formula  symmetry  case  theory  result
Nb2InB  P63/mmc  -  phonons alone in r²SCAN, at 300 K  mean free path of electrons at 300 K in r2SCAN, with any correction for spin-orbit coupling 15.5 nm; phonon-limited resistivity at 300 K in r2SCAN, with any correction for spin-orbit coupling 21.34 μΩ cm
Nb4N5  I4/m  -  linear response in r²SCAN  electron-phonon coupling λ 2.19
ordered Mg0.75Zn0.25S  Pmn2_1  temperature: 300  Boltzmann equation in r²SCAN+rVV10  mean lattice thermal conductivity at 300 K by the Boltzmann equation in r2SCAN 13.43 W/(m K); lattice thermal conductivity in r2SCAN with dispersion forces at 300 K in the worst direction 12 W/(m K); ratio of the best direction's lattice thermal conductivity to the worst's at 300 K by the Boltzmann equation in r2SCAN 1.19; mean width of the phonons, as a share of their frequency, at 300 K by the Boltzmann equation in r2SCAN 0.84 %; share of the lattice thermal conductivity that is tunnelling between modes at 300 K by the Boltzmann equation in r2SCAN 1.47 %
Li2PdIn  F-43m  -  DFT (PBEsol)  volume 16 Å³ per atom
AuSe4S2Br2(10-1) surface  P-1  -  r²SCAN+rVV10  work function 5.2 eV
Li2CaCeF8  I-4  -  r²SCAN+rVV10  net magnetic moment 0.0 μB per atom
Ho5Pt2Te2  Cmcm  -  HSE06 hybrid DFT  density 10.39 g/cm³; energy above competing phases 45 meV/atom
Ca3Zn3Ga2  Cmcm  -  r2SCAN meta-GGA  ratio of the second-greatest to the greatest of the three principal plasma energies 0.86; share of sunlight that a flat surface absorbs 38 %; transmittance of daylight through a film 200 nm thick 0.00 %; plasmonic quality −ε1/ε2 at 555 nm 0.47; reflectance at 555 nm 61 %; contrast of the reflectance between polarisations at 555 nm 13 points